{"formula": "GaPd2Ba", "sg": "Pmmn, orthorhombic", "xc": "PBEsol", "volume per atom [Å³/atom]": 23}
{"formula": "Pb2Cs4Cl4IBr3", "sg": "Amm2, orthorhombic", "xc": "r2SCAN", "volume per atom [Å³/atom]": 42}
{"formula": "Li2RbF3", "sg": "Immm, orthorhombic", "xc": "SevenNet-l3i5 (machine-learned potential)", "volume per atom [Å³/atom]": 13}
{"formula": "Ge4Si", "sg": "C2/m", "xc": "PBEsol", "volume per atom [Å³/atom]": 22}
{"formula": "Sr4Pt2Cd6Al5Ga3", "sg": "Fmm2", "xc": "PBEsol", "volume per atom [Å³/atom]": 22}
{"formula": "Al3FeZr3Si2", "sg": "P-62m, hexagonal", "xc": "PET-OMat-S (machine-learned potential)", "volume per atom [Å³/atom]": 17}
{"formula": "ordered Ta0.25Nb0.75Zn", "sg": "I4mm, tetragonal", "xc": "SevenNet-0 (machine-learned potential)", "remark": "doubtful: it relaxed to a cell whose proportions differ from the given one's by over 8%", "volume per atom [Å³/atom]": 17}
{"formula": "Ca3Zn2Si4", "sg": "C2/m", "xc": "PBEsol", "volume per atom [Å³/atom]": 20}